{"compound": "substrate-free Hf0.5Zr0.5O2 film 6 cation layers thick, cut parallel to the (111) plane of the monoclinic P21/c crystal", "system": "Hf and Zr in alternate planes, bare, doped with 1 Si for Hf per 49 Å² cell, dopants in the second cation layer", "method": "LDA on r²SCAN+rVV10 geometries", "remark": "not checked against measurements", "solution energy (taking up α-cristobalite and giving off monoclinic HfO2) [eV per Si]": 1.333, "change on doping in the vacuum-level step (face near the dopants minus far face) [eV]": -0.02}